Simulation summary

crystal, space group, method, magnetic moment [μB per atom]
cubic Zr4TiRu6As6, Im-3m, DFT (PBE), 0.00
TlCr3O8, C2/m, r²SCAN+U, 0.00
tetragonal SrAg2Zn2, I4/mmm, r2SCAN meta-GGA, 0.00
rhombohedral CrTiF6, R-3, r²SCAN+rVV10, 0.00